Simulation summary

w-BN (P63mc), +0.8% biaxial strain in the (11-20) plane / PBEsol / hole effective mass mh* harmonically averaged over directions 0.688 mₑ / strain-induced change in total energy 2.255 meV/atom / average in-plane normal stress (+ tensile, − compressive) 8.067 GPa
SnWO5 (C2) / AM05 / hole effective mass mh* harmonically averaged over directions 3.020 mₑ
Rb5AuSe3 (P-62m), on the lattice of Rb5AgSe3 / r2SCAN+D3(BJ) (remark: doubtful) / hole effective mass mh* harmonically averaged over directions 2.747 mₑ
Pb2ZrTiO6 (P4/mmm) / r2SCAN+rVV10 / hole effective mass mh* harmonically averaged over directions 0.462 mₑ
BaCaHf2O6 (Fm-3m), on the lattice of BaCaTi2O6 / PBEsol+U / hole effective mass mh* harmonically averaged over directions 0.539 mₑ
YAlSi2O7 (C2) / PBE (remark: doubtful) / hole effective mass mh* harmonically averaged over directions 2.748 mₑ
GeBi2Sb2Te7 (P3m1), +1.5% biaxial strain in the (0001) plane, other dimensions held / LDA (remark: doubtful: the gap is so narrow that the bands may be inverted) / hole effective mass mh* harmonically averaged over directions 0.067 mₑ
Sr3ZrTi2O9 (P-3m1) / mBJ / hole effective mass mh* harmonically averaged over directions 1.385 mₑ